First-principles data

| Crystal | Symmetry | Functional | Alloy formation enthalpy from the R-3m parent compounds Pb<sub>4</sub>CdSe<sub>3</sub>Te<sub>2</sub> and Pb<sub>4</sub>CdS<sub>3</sub>Te<sub>2</sub> [meV per atom] |
|---|---|---|---|
| Pb<sub>4</sub>CdSe<sub>2</sub>STe<sub>2</sub> | Cm | HSE06 hybrid DFT | 1.013 |